Ti2Hf3Nb2C7 (space group Imm2); PBEsol; D(E) averaged from about 0.4 eV below to about 0.4 eV above E_F 0.245 states/eV per atom
Rb2MnTe2 (space group Ibam), at 2 GPa; PBEsol+U; largest on-site spin moment 4.420 μB